{"compound": "the gas-phase ion-pair formation e⁻ + BH3(PMe3) → BH2(PMe3)⁺ + H⁻ + e⁻", "method": "CCSD(T)//ωB97X-D3(BJ)", "remark": "not checked against measurements", "thermochemical threshold energy at 0 K [eV]": 9.01}
{"compound": "planar-constrained hexagonal h-AlN with 33.3% of the cations replaced by Ca and 16.7% by Ta", "system": "stress-free, one quasi-random Al24Ca16Ta8N48 cell", "method": "r2SCAN+rVV10", "remark": "the same calculation in HSE06 missed its lab check", "calculated band gap (counting any defect levels) [eV]": 1.75}
{"compound": "amorphous In-Zn-O with In:Zn = 1:5", "system": "O atom (bonded to 4 Zn; 2.21 Å from the defect) at an O vacancy holding two H (charge +2; as one H on metal and a hydroxyl; the missing O was bonded to 1 In and 3 Zn; nearest metals Zn at 1.9 Å, Zn at 2.2 Å, In at 2.3 Å, Zn at 2.8 Å and Zn at 3.1 Å)", "method": "r2SCAN", "remark": "not checked against measurements; a learned potential made the glass; without the cell's charged background, about 0.2 eV higher per unit of positive charge; with the core hole its sign may differ", "initial-state O 1s binding-energy shift (relative to its element's mean in the defect-free film) [eV]": -0.31, "initial-state O 1s binding-energy shift (relative to the same atom without the defect) [eV]": 0.09}
{"compound": "native copper oxide, modeled as Cu2O(100) with 5.6 bridging OH groups per nm², versus amorphous TiO2 with 4.1 OH groups per nm²", "system": "initial uptake of TiCl4 with no inhibitor, precursor at 10 Pa", "method": "transition-state theory on r2SCAN+rVV10 (no better than guessing on published processes)", "remark": "this method missed its lab check on sticking probabilities; first steps on ideal surfaces, not a film's selectivity; one patch of a glass that a learned potential made; this approach missed its lab check on selectivity; uptake on TiO2 may be too high", "log10 of the uptake rate on oxidised Cu over that on TiO2 (150 °C)": 0.0, "log10 of the uptake rate on oxidised Cu over that on TiO2 (250 °C)": 0.0, "log10 of the uptake rate on oxidised Cu over that on TiO2 (350 °C)": 0.0}
{"compound": "adlayer of TiCp on Si/Ti-terminated C54-TiSi2(131) (axes a < b < c)", "system": "1.11 nm² cell", "method": "r2SCAN+rVV10//rev-vdW-DF2", "remark": "not checked against measurements; at best metastable in rev-vdW-DF2", "mean formation energy per adsorbate (5.4 per nm², against Ti(s), CH4(g) and H2(g)) [eV]": 5.13}
{"compound": "gas-phase dissociative electron attachment e⁻ + SiMe3 → SiMe2 + CH3⁻", "method": "B2GP-PLYP-D3(BJ)//ωB97X-D3(BJ)", "remark": "not checked against measurements", "thermochemical threshold energy at 0 K [eV]": 2.73}
{"compound": "wurtzite AlN doped with Sc (25% of all cation sites), with the dopants restricted to alternating c-planes", "system": "stress-free, Al36Sc12N48 cell", "method": "r2SCAN", "lattice constant a [Å]": 3.216, "lattice constant c [Å]": 5.056}
{"compound": "S at the Σ5 CSL twist boundary on the (001) plane of fcc Rh", "system": "substituting for Rh, 2.77 solute atoms per nm²", "method": "PBEsol + Landauer transport", "remark": "the same calculation in r2SCAN missed its lab check on pure metals' clean boundaries; the solute changed the boundary's structure; may not be converged", "specific resistance added to the clean boundary's [fΩ m²]": 0.146, "specific resistance [fΩ m²]": 0.567, "mean electron reflection probability [%]": 57.2, "Landauer conductance per area [×10¹⁵ S/m²]": 1.009}
{"compound": "H at an interstitial site in amorphous In-Zn oxide (In:Zn = 5:1 at. ratio)", "system": "mean over samples, Fermi level at the conduction band minimum, against ½H2", "method": "HSE06 (relaxed in HSE06)", "remark": "a learned potential made the glass; the activation energy is too high, to judge by measurements", "lowest formation energy plus long-range migration barrier (charge +1) [eV]": -0.30}
{"compound": "pristine Cu(111)", "system": "reaction HfCp(NMe2)3 → Hf(C5H5)(NMe2)2* + NMe2* (HfCp(NMe2)3 = (cyclopentadienyl)tris(dimethylamido)hafnium) at a full inhibitor layer of benzotriazole (bound by benzotriazole → C6H4N3* + ½ H2; 4.7 per nm²), 1.48 nm² cell, gas at 10 Pa", "method": "transition-state theory on optB88-vdW//r2SCAN+rVV10", "remark": "not checked against measurements; a surface atom is drawn up, over an unknown barrier; from a constrained structure, not a true saddle; the final products' energy is unknown; with estimated vibrations", "log10 of the net rate per site in s⁻¹, ignoring competing reactions (150 °C)": -37.7, "log10 of the net rate per site in s⁻¹, ignoring competing reactions (250 °C)": -31.6, "log10 of the net rate per site in s⁻¹, ignoring competing reactions (350 °C)": -27.4}
{"compound": "gas-phase reaction Sr(OiPr)2 → Sr(OH)(OiPr) + propene", "method": "transition-state theory on CCSD(T)//PBE0-D3(BJ)", "remark": "not checked against measurements", "log10 of the high-pressure rate constant in s⁻¹ (200 °C)": -15.4, "log10 of the high-pressure rate constant in s⁻¹ (300 °C)": -10.4, "log10 of the high-pressure rate constant in s⁻¹ (400 °C)": -6.8}
{"compound": "polar orthorhombic ZrO2 with Ti substituting for 6.25% of the cations", "system": "(001) film at -3% biaxial strain, one quasi-random Zr30Ti2O64 cell, single domain, axis 1 the long one and 3 along the polarization as counted from fluorite", "method": "r2SCAN+rVV10", "remark": "not checked against measurements", "elastic constant C11 [GPa]": 470, "elastic constant C22 [GPa]": 382, "elastic constant C33 [GPa]": 411, "elastic constant C23 [GPa]": 158, "elastic constant C13 [GPa]": 143, "elastic constant C12 [GPa]": 216}
{"compound": "amorphous InGaZnO4", "system": "Zn atom (bonded to 4 O; 3.30 Å from the defect) at an O vacancy holding one H (charge +1; as H on metal; the missing O was bonded to 2 In, 1 Ga and 1 Zn; nearest metals Ga at 1.7 Å, In at 2.4 Å, Zn at 2.6 Å, In at 2.8 Å and Zn at 3.2 Å)", "method": "LAK on r2SCAN geometries", "remark": "such values missed their lab check; a learned potential made the glass", "quadrupole coupling C_Q of ⁶⁷Zn [MHz]": 19.1}
{"compound": "gas-phase reaction InF(OH)2 → InF(OH) + OH", "method": "a collision-limit estimate on CCSD(T)//PBE0-D3(BJ)", "remark": "not checked against measurements", "log10 of an upper bound on the high-pressure rate constant in s⁻¹ (200 °C)": -19.9, "log10 of an upper bound on the high-pressure rate constant in s⁻¹ (300 °C)": -13.3, "log10 of an upper bound on the high-pressure rate constant in s⁻¹ (400 °C)": -8.6}
{"compound": "pristine Ru(0001)", "system": "band of the skeletal bend at N bonded to two C and two Ru (mixed with the antisymmetric Ru-N stretch of N bonded to two C and two Ru; one mode per cell) at the reacting site after the step Hf(NMe2)4 → Hf(NMe2)3* + NMe2*, 1.0 nm² cell", "method": "rev-vdW-DF2", "remark": "not checked against measurements; the product may have lower forms", "infrared intensity (per cell, field normal to the surface) [km/mol]": 0.1}
{"compound": "amorphous 1:1:2 indium-gallium-zinc oxide", "system": "Zn atom (bonded to 4 O at 1.91 to 2.10 Å), defect-free, quenched sample 2", "method": "LAK on r2SCAN geometries", "remark": "such values missed their lab check; a learned potential made the glass", "quadrupole coupling C_Q of ⁶⁷Zn [MHz]": 37.6}
{"compound": "gaseous GeH2(thf)⁺", "system": "doublet, cation of: dihydrido(tetrahydrofuran)germanium", "method": "ωB97X-D3(BJ)", "zero-point energy [eV]": 3.668}
{"compound": "magnesium oxide (MgO)", "space_group": "Fm-3m, No. 225", "system": "Al interstitial, charge +3, no free-carrier scattering, 1e20 defects/cm³", "method": "r2SCAN + T-matrix and Boltzmann transport", "remark": "this method missed its lab check on dopants that give free carriers; the defect's scattering is probably a little low", "lattice thermal conductivity at 300 K (free paths limited by boundaries to 20 nm) [W/(m K)]": 13.4, "lattice thermal conductivity at 300 K (free paths limited by boundaries to 100 nm) [W/(m K)]": 19.0, "lattice thermal conductivity at 300 K (free paths limited by boundaries to 1000 nm) [W/(m K)]": 24.5}
{"compound": "H at an interstitial site in amorphous Ga-Zn oxide (Ga:Zn = 1:2 at. ratio)", "system": "charge -1, as a hydroxyl whose O is bonded to Ga at 1.86 Å, Zn at 2.17 Å, Zn at 2.28 Å, with the next O 1.63 Å from H", "method": "r2SCAN", "remark": "a learned potential made the glass; this method's wavenumbers just missed their lab check", "harmonic O-H stretch wavenumber [cm-1]": 3136, "O-H bond length [Å]": 0.993, "Bader charge of H [e]": 0.62}
{"compound": "+3.0% biaxially strained clean GaN(10-10)", "system": "neutral Mg atom on Ga's site, 1.40 nm² cell", "method": "r2SCAN+rVV10", "remark": "a carrier lies partly on the slab's underside; its electronic state is in doubt", "mean length of the Mg atom's bonds to the host (in the sixth atomic layer) [Å]": 2.07}
{"compound": "nickel monoaluminide (NiAl)", "space_group": "Pm-3m, No. 221", "system": "freestanding (110) thin film (t = 3.04 nm), 15 atomic layers, with 8.6 O atoms/nm² adsorbed in an ordered layer on the top face", "method": "PBEsol on rescaled r2SCAN geometries", "remark": "this method missed its lab check on elements' work functions", "work function (mean of the top and bottom faces) [eV]": 5.24}
{"compound": "In-doped rutile TiO2 with 2 In replacing Ti and 2 interstitial Li per 8 formula units", "system": "lowest arrangement found, stress-free, space group C2, the ideal rutile cell's axes a ≤ b, single domain at 0 K and fixed strain", "method": "r2SCAN+rVV10 with PBEsol's Born charges and ε∞", "remark": "this method missed its lab check; the cell is polar, so this may be a frozen ferroelectric's response; undoped rutile TiO2 comes out much too soft", "lowest principal static permittivity": 19.4, "middle principal static permittivity": 62.0, "highest principal static permittivity": 80.4}
{"compound": "single Ru adatom on the W_0.75Pb_0.25 top layer of W(110)", "method": "transition-state theory on PBEsol with r2SCAN+rVV10's prefactor", "remark": "not checked against measurements; the adatom is metastable, as it's lower once it enters or rearranges the surface; the added element's arrangement is assumed; the prefactor is assumed, and may be tenfold off", "rate per path of exchange with a surface atom (25 °C) [s⁻¹]": 7.8e-12, "rate per path of exchange with a surface atom (100 °C) [s⁻¹]": 3.7e-07, "rate per path of exchange with a surface atom (250 °C) [s⁻¹]": 0.080, "rate per path of exchange with a surface atom (400 °C) [s⁻¹]": 72}
{"compound": "non-crystalline Al2O3 with 7.2 surface OH groups per square nanometer", "system": "reaction Mo(CO)6 → Mo(CO)5* + CO at a full inhibitor layer of pyridine (bound by pyridine → pyridine*; 0.9 per nm²), 1.11 nm² cell", "method": "r2SCAN+rVV10", "remark": "not checked against measurements; one patch of a glass that a learned potential made; the slab has a lower form", "transition-state energy (relative to the separated reactants) [eV]": 0.17, "activation barrier (from the adsorbed state) [eV]": 1.06, "reaction energy (from the separated reactants to the adsorbed products) [eV]": -0.42, "reaction energy (from the separated reactants to the separated products) [eV]": -0.07}
{"compound": "gas-phase reaction La(NHMe)3 → LaH(NHMe)2 + HN=CH2", "method": "r2SCAN-D4//PBE0-D3(BJ)", "remark": "not checked against measurements; the saddle lies below the separated products", "activation enthalpy at 298 K (one step) [kJ/mol]": 130.4}
{"compound": "a-Si3N4 with an areal density of 4.3 per nm² for NH2 and 4.3 per nm² for NH", "system": "reaction ethanedithiol → C2H5S2* + H* (by S-H scission, opening one of the surface's Si-N bonds; ethanedithiol = 1,2-ethanedithiol), 1.16 nm² cell", "method": "optB88-vdW//r2SCAN+rVV10", "remark": "not checked against measurements; its edge-sharing tetrahedra may be unusually reactive; one patch of a glass that a learned potential made; the slab has a lower form", "reaction energy (from the separated reactants to the adsorbed products) [eV]": -0.79}
{"compound": "zirconium diboride (ZrB2)", "space_group": "P6/mmm, No. 191", "system": "Al diffusing by the vacancy mechanism, on Zr's site, paired with a vacancy of Zr", "method": "r2SCAN", "remark": "not checked against measurements; may not be converged with the cell's size", "solute-vacancy binding energy (positive if they attract) [eV]": 0.04}
{"compound": "an isolated pair of neutral Al and Br atoms", "system": "lowest electronic state found", "method": "scalar-relativistic r2SCAN", "energy of the next electron configuration found above the lowest (0.25 Å apart) [eV]": 0.13, "energy of the next electron configuration found above the lowest (0.3 Å apart) [eV]": 0.32, "energy of the next electron configuration found above the lowest (0.35 Å apart) [eV]": 0.09, "energy of the next electron configuration found above the lowest (0.4 Å apart) [eV]": 0.06, "energy of the next electron configuration found above the lowest (0.45 Å apart) [eV]": 0.16, "energy of the next electron configuration found above the lowest (0.5 Å apart) [eV]": 0.37}
{"compound": "1.5×10²¹ cm⁻³ In-doped Si3Ge (P-4m2 host, Si-site dopant fraction 4.17%)", "system": "ordered alloy, periodic array of neutral dopants, site beside 2 Si and 2 Ge, at the undoped r2SCAN lattice, site symmetry mm2, no spin-orbit coupling", "method": "TASK on r2SCAN geometries", "remark": "not checked against measurements", "calculated band gap of the undoped host [eV]": 0.756}
{"compound": "Si0.5Ge0.5(100) (2×1) reconstruction with one H on each atom of the dimers", "system": "etch step H2O2(g) → H2O (near the surface, with no covalent bond to it) + O (on its neighbour Si and a further Si), with the surface's Si-Si parted (the first reaction of H2O2 near the Ge-Si back bond of (*Si)2(*SiH)GeH), at a site where one Si atom starts bonded to Si at 2.35, Ge at 2.38, Ge at 2.40, Ge at 2.41 Å, 1.22 nm² cell", "method": "transition-state theory on r2SCAN+rVV10", "remark": "this method missed its lab check on barriers; another bond may react more easily; one random arrangement of the alloy", "log10 of the rate of crossing the barrier in s⁻¹ (from the gas at 1 Torr, per free site, 25 °C)": -2.6, "log10 of the rate of crossing the barrier in s⁻¹ (from the gas at 1 Torr, per free site, 250 °C)": -0.5, "log10 of the rate of crossing the barrier in s⁻¹ (from the gas at 1 Torr, per free site, 600 °C)": 0.9, "log10 of the rate constant of crossing the barrier in s⁻¹ (from the adsorbed state, 25 °C)": 2.6, "log10 of the rate constant of crossing the barrier in s⁻¹ (from the adsorbed state, 250 °C)": 6.6, "log10 of the rate constant of crossing the barrier in s⁻¹ (from the adsorbed state, 600 °C)": 8.7}
{"compound": "monoclinic hafnia", "system": "Mo interstitial, net spin 0 μB at charge 0 and 1 μB at charge -1, in a metastable form at charge 0", "method": "HISS", "remark": "a lower electronic state was found; the host also self-traps holes; such values missed their lab check", "vertical emission energy if radiative (hole capture at charge -1) [eV]": 4.49}
{"compound": "fragmentation [RhH]⁺ → [Rh]⁺ + H (gas phase)", "method": "ωB97M-V//ωB97X-D3(BJ)", "remark": "not checked against measurements; an atom's spin-orbit lowering may be too small", "dissociation energy at 0 K [eV]": 1.83}